near-interface N vacancy in Al2SiO5/GaN(0001), in GaN, 1.5 Å from interface 1 (GaN (0001), Ga face, against Al2SiO5), 4 Ga neighbours by r2SCAN (remark: one site in one model; the defect moves or rebonds away from this site; includes a wider rearrangement of the stack; not converged with the cell's size; the same calculation in HSE06 missed its lab check) => (+3/+1) charge transition level above the VBM of GaN 1.80 eV
cubic Sc2O3, complex of an Al atom occupying a Sc lattice site and a Zr atom occupying a Sc lattice site, lowest-energy configuration for each charge state by HSE06 (remark: not checked against measurements) => Ω_rel for q = +1 with EF at the valence-band maximum -6.7 Å3, ΔV_rel (q = +1, EF = EC) -5.4 Å3, minimum dE_f/dε over defect orientations for biaxial tensile strain in the (001) plane, q = +1, EF at the VBM 85 meV/%, max. slope of formation energy vs. (001) biaxial tensile strain across orientational variants of the defect, q = +1, EF = VBM 88 meV/%, strain derivative of the defect formation energy for uniaxial stress along [110] (tensile strain positive), charge state +1, EF at the VBM, minimum over defect orientations 25 meV/%, maximum strain derivative of the defect formation energy over orientations, uniaxial tension along [110], charge state +1, Fermi level at the VBM 40 meV/%
parallel bilayer of MgCl2 on GaS in AbbA AbC stacking, atomic planes listed from the bottom, A/B/C for anions, layers strained to share one in-plane unit cell by LDA (remark: not checked against measurements) => total energy with respect to AbbA BcA stacking 39.57 meV per unit cell, vdW gap d_vdW (atomic plane to atomic plane) 3.641 Å, potential step (top vacuum minus bottom vacuum) 38.3 mV
Ru(0001), with a quarter layer of O in hcp hollows (2×2), band of the rock of CH3 bonded to N (mixed with the antisymmetric N-C stretch of CH3 bonded to N; the 3rd highest in wavenumber of 3 such; one mode per cell) at the reacting site after the step Hf(NMe2)4 → Hf(NMe2)3* + NMe2*, 1.0 nm² supercell by PBEsol (remark: such values missed their lab check in r2SCAN+rVV10; the product may have lower forms) => harmonic vibrational wavenumber ν̃ 999 cm^-1
clean (10-10)-oriented InN surface, neutral Be atom on In's site, surface cell area 1.61 nm² by r2SCAN+rVV10 (remark: this method missed its lab check; may include the trapping of the dopant's carrier) => segregation energy, 6th atomic layer → first (top) atomic layer (negative = favourable) -1.92 eV, segregation energy from the sixth atomic layer to the second atomic layer, negative if favourable -0.78 eV, segregation energy, 6th atomic layer → 3rd atomic layer (negative = favourable) -0.43 eV, E_seg, 6th → 4th layer (negative if favorable) -0.16 eV
a single Pb adatom on bare AlN(10-10) by r2SCAN+rVV10 (remark: this method missed its lab check on metal adatoms) => adatom binding energy relative to the free atom (negative = bound) -2.559 eV
clean wurtzite ZnO(10-10), surface O atom (bonded to 4 Zn; 0.2 Å below the adsorbate-free surface's top heavy atom) beside reacted SiH2I2 (split into H2ISi (on O and Zn) and I (on Zn)), 0.75 nm⁻² coverage by HSE06 ΔSCF on r2SCAN+rVV10 geometries (remark: its lab check passed, but had no case like this; other products may be lower) => BE(O 1s) relative to E_vac of the surface prior to adsorption (single-line experimental calibration) 534.84 eV, O 1s chemical shift referenced to the substrate's own O 1s line -0.53 eV
monoclinic HfO2, complex of a Mg atom occupying a Hf lattice site and an interstitial H atom, overall spin moment 1 μB when the defect charge is 0, 0 μB when it is -1 by HSE06 (remark: one charge is never the lowest (negative U); from an extrapolated curve; such values missed their lab check) => ΔE_rel at q = 0, initial geometry q = -1 1.31 eV, Huang–Rhys factor on the q = 0 potential energy surface, starting from the q = -1 structure 40
GaAs(111)B-2×2 free of foreign adsorbates, reaction AsH2C(CH3)3(g) → AsHC(CH3)3* + H* (dissociative adsorption) at two atoms of one trimer (bare As and bare As), surface cell area 1.66 nm² by r2SCAN+rVV10 (remark: not checked against measurements) => adsorption energy of the reactant before it reacts (negative values mean binding) -0.41 eV, ΔE_rxn from the separated reactants to the product -0.44 eV
alpha-quartz GeO2 in No. 152, complex of an Al atom occupying a Ge lattice site and a N atom occupying an O lattice site, charge +1, C1 symmetry, local vibrational mode: the 3rd highest of 5 found about its light atoms, in a phonon gap by r2SCAN (remark: its lab check passed, but had no case like this) => Δω_harm (¹⁴N → ¹⁵N at the defect N) -3.4 cm^-1
bare (0001) β-Si3N4, surface N atom (bonded to 2 Si, and to Si of the adsorbate; 0.2 Å below the adsorbate-free surface's top heavy atom) beside reacted SiH2I2 (split into H2ISi (on N and Si) and I (on Si)), 0.67 nm⁻² coverage by r2SCAN on r2SCAN+rVV10 geometries (remark: the surface is metastable, as it has a lower form; other products may be lower) => Bader charge on N in the ground state -2.30 e, net Bader charge of the core-ionized nitrogen atom, core-hole charge included -1.73 e
O-site N near the a-Al2O3/a-InGaZnO4 interface, a-InGaZnO4 side, 6.6 Å from interface 2, local coordination 2 Ga + 1 In + 1 Zn by HSE06 (remark: one site in one model; its depth differs with its charge) => total spin moment in charge state +1 0.00 μB, minimum bond length at the N atom (N–O bond), charge state +1 1.477 Å, IAO-based partial atomic charge on N at total charge +1 -0.74 e
fragmentation of surface-bound Co(CH2CHCH2)(CO)3 into Co(CH2CHCH2)(CO)2 and CO adsorbates on Si-terminated CoSi2(111) after preadsorption of 6.1 × 10¹⁴ Co atoms/cm², 1.49 nm² surface supercell by r2SCAN+rVV10//rev-vdW-DF2 (remark: the same calculation in rev-vdW-DF2 missed its lab check on clean surfaces' barriers; the barrier may be far too high, as the path may not begin at the reactant's lowest pose; may include the slab's own magnetism) => transition-state energy referenced to the vapor-phase reactant -2.20 eV
amorphous In2O3 (a-In2O3), O atom (neighbours In at 2.16 Å (which has 6 O), In at 2.17 Å (6 O), In at 2.29 Å (6 O), In at 2.32 Å (6 O), In at 2.53 Å (6 O)), quenched structure 5, no defects, broadening of 1 eV, energy axis shifted so the ZnO peak matches experiment by r2SCAN with a full core hole (remark: not checked against measurements; a learned potential made the glass) => O K-edge XAS peak cross-section (1st of 2 peaks) 1.14 Mb, oxygen K-edge photoabsorption cross section at peak 2 of 2 0.92 Mb
gaseous VO(OH)2, name: dihydroxooxovanadium by G0W0@ωB97X-D3(BJ)//ωB97X-D3(BJ) (remark: not checked against measurements) => IE of occupied level 1, numbered from the top with degenerate levels merged 9.4 eV, IE of occupied level 2, numbered from the top with degenerate levels merged 12.3 eV, IE of occupied level 3, numbered from the top with degenerate levels merged 12.3 eV, IE of occupied level 4, numbered from the top with degenerate levels merged 12.6 eV, IE of occupied level 5, numbered from the top with degenerate levels merged 12.7 eV, IE of occupied level 6, numbered from the top with degenerate levels merged 12.8 eV
Y solute atom at the [1-10]-axis Σ3 symmetric tilt CSL boundary on the (111) plane of bcc Mo, substitutional at the most open Mo site, one solute per 0.69 nm² by r2SCAN (remark: this method missed its lab check) => energy of the segregated solute minus that of the solute on a substitutional site in bulk Mo -1.21 eV
Cu2Al3 in No. 164 by r2SCAN (remark: not checked against measurements) => area-normalised bulk conductance in the ballistic limit ([11-20] direction, 300 K) 0.547 ×10¹⁵ S/m²
the aqueous oxidation of the Si-As bond of SiH2(OH)-AsH2 (a cluster model of arsenic-doped silicon) by H2O2 with F⁻, 3 further explicit waters, etchant at 1 mol/L, its parts already together, multistep oxidation by B3LYP-D4/C-PCM (remark: this method missed its lab check) => ΔG at 25 °C from the lower to the upper of the two points defining the ωB97M-V barrier 65.9 kJ/mol
aqueous cleavage of the Ge-O bond of Ge(GeH3)(OH)2-OGeH3 (a cluster model of germanium's native oxide) by H2O2 (keeping its O-O bond), explicit solvation by 3 further H2O, 1 mol dm⁻³ etchant, by an associative mechanism by r2SCAN-D4/SMD//B3LYP-D4 (remark: this method missed its lab check) => ΔG(separated reactants → reactant complex) at 25 °C 13.3 kJ/mol, Gibbs free energy of the first intermediate (adduct) relative to the separated reactants at 25 °C 59.9 kJ/mol, G(INT2, adduct) − G(separated reactants) at 25 °C 40.4 kJ/mol, Gibbs free energy of the product complex relative to the separated reactants at 25 °C 22.1 kJ/mol
amorphous InGaZnO_x (In/Ga/Zn molar ratio 1/2/1), In atom (bonded to 5 O; 3.93 Å from the defect) at interstitial H (charge +1; as a hydroxyl; nearest metals Ga at 2.5 Å, Ga at 2.5 Å, Zn at 2.9 Å, In at 3.0 Å and In at 3.9 Å) by LAK on r2SCAN geometries (remark: such values missed their lab check, which had only other elements; a learned potential made the glass; the sign means little, as η is near 1) => nuclear quadrupole interaction constant C_Q(¹¹⁵In) -146 MHz
slab of Si0.5Ge0.5(100)-(2×1) with each dimer atom capped by a single H and HF subsequently added at an areal density of 3.3 nm⁻², recoil ejection of GeHSiF3 from the surface, one run with GeHSiF3 recoiling as a unit at an initial 6.279 eV along the outward normal, bound to the surface by 2 Ge–Ge bonds, its Ge starting 3.13 Å below the uppermost atom, 1.22 nm² supercell at 0 K by r2SCAN molecular dynamics => potential energy gain after 19.3 fs 0.71 eV, potential energy gain after 40.3 fs 1.85 eV, potential energy gain after 64.3 fs 2.87 eV, potential energy gain after 95.8 fs 3.93 eV, potential energy gain after 143.8 fs 4.89 eV, potential energy gain after 224.8 fs 4.70 eV
α-cristobalite SiO2(101) with a single-silanol density of 4.9 nm⁻², band of the skeletal bend at C bonded to three C and Hf (mixed with the skeletal bend at Hf bonded to six C and two O; skeletal bend at CH bonded to two C and Hf; the lower in wavenumber of 2 such; one mode per cell) at the reacting site after the step O-H* + Hf(MeCp)2Me(OMe) → O-Hf(MeCp)Me(OMe)* + MeCpH, 1.6 nm² supercell by r2SCAN+rVV10 (remark: not checked against measurements; the product may have lower forms) => infrared intensity per cell for polarization perpendicular to the surface 0.0 km/mol
Ta2C in No. 164, interstitial Ge atom by r2SCAN (remark: not checked against measurements; it pushes an atom of C off its site) => solution energy of Ge relative to bulk Ge 5.01 eV
gaseous YH(NEtMe)2⁻, doublet, anion of: bis(ethylmethylamido)hydridoyttrium by ωB97X-D3(BJ) => distance between the central Y atom and a coordinating H atom 2.071 Å, min. Y-N distance (centre to ligand) 2.180 Å, longest center-to-ligand Y–N distance 2.193 Å, smallest ∠(H–Y–N) 107 degrees, maximum H-Y-N angle 111 degrees, ∠N–Y–N 107 degrees
ruthenium atom replacing selenium in a free-standing 2H-MoSe2 monolayer by HSE06 (remark: a charge is only barely stable; such values missed their lab check) => transition level ε(0/-1) measured from the VBM 1.83 eV, transition level ε(0/-1) measured down from the CBM 0.14 eV, charge-state transition energy E(0/-1) on the absolute vacuum scale -3.89 eV
Si(001)-2×1 with adsorbed H on all spectator sites, band of the antisymmetric Si-C stretch of C bonded to four Si (mixed with the Si-Cl stretch of Cl bonded to Si; the lower in wavenumber of 2 such; one mode per cell) at the reacting site after the step SiH2Cl2(g) → SiH2Cl* + Cl* (at the two atoms of one dimer (bare Si and bare C)), 2.4 nm² supercell by PBEsol (remark: not checked against measurements; the product may have lower forms; rough, from few k-points) => IIR per cell (in-plane, x + y) 220 km/mol
polar orthorhombic (Pca21) HfO2 with Sc on 12.5% of the cation sites and Mo on 6.25% of the cation sites, stress-free, one quasi-random Hf26Sc4Mo2O64 cell, uniform polarization reversal with oxygen crossing the cation planes, through Pbcm by r2SCAN+rVV10 (remark: this method missed its lab check; real films switch at far lower fields) => intrinsic Ec from the steepest slope of the path (forward) 18.4 MV/cm, backward intrinsic coercive field (maximum-slope estimate from the switching path) 18.4 MV/cm
a-InGaO (In:Ga = 1:2), Ga atom (bonded to 5 O; 2.46 Å from the defect) at interstitial H (charge -1; as H on metal; nearest metals Ga at 1.7 Å, In at 2.1 Å, Ga at 2.5 Å, Ga at 3.1 Å and Ga at 3.4 Å) by LAK on r2SCAN geometries (remark: such values missed their lab check; a learned potential made the glass; usually not the lowest form at this charge) => NQCC C_Q for Ga-71 22.7 MHz
amorphous Ga-Zn oxide (Ga:Zn = 5:1), O atom (bonded to 3 Ga; 2.66 Å from the defect) (the lower in shift of 2 such) at an O vacancy holding two H (charge 0; as two H on metals; the missing O was bonded to 3 Ga; nearest metals Ga at 1.7 Å, Ga at 1.9 Å, Ga at 2.3 Å, Ga at 3.3 Å and Ga at 3.4 Å) by r2SCAN (remark: not checked against measurements; a learned potential made the glass; with the core hole its sign may differ) => initial-state contribution to the O 1s binding energy shift from the average over O atoms in the defect-free film -0.11 eV, O 1s BE shift (initial state only, same atom, defective minus pristine) -0.10 eV
baddeleyite (ZrO2), complex of a Cl atom occupying an O lattice site and a Ta atom occupying a Zr lattice site, lowest-energy configuration for each charge state by DD-r2SCAN (remark: not checked against measurements) => Ω_rel for q = +1 with EF at the valence-band maximum -1.2 Å3, ΔV_rel (q = +1, EF = EC) -0.8 Å3
hexagonal La2O3, complex of a Ge atom occupying a La lattice site and an interstitial H atom, charge state +2, C1 symmetry by HSE06 at r2SCAN's lattice => hydrogen–oxygen bond distance in the defect center 0.972 Å, H...O separation between the hydrogen of the defect and the closest acceptor it points towards 1.901 Å
amorphous MgSiO3, one He atom by r2SCAN+rVV10 (remark: not checked against measurements; a learned potential made the glass) => median Ea for permeation (highest transition state on the easiest route through the glass vs. the free gas, n = 5 cells) 0.99 eV, median ZPE-corrected permeation barrier over 5 cells, from the free gas to the highest point of the easiest path through the amorphous network 1.06 eV, median percolation barrier for diffusion through 5 glass cells, each measured from its deepest site 0.96 eV, zero-point-corrected migration barrier (maximum along the most favorable pathway through the glass, referenced to the deepest site, median of 5 simulation cells) 1.00 eV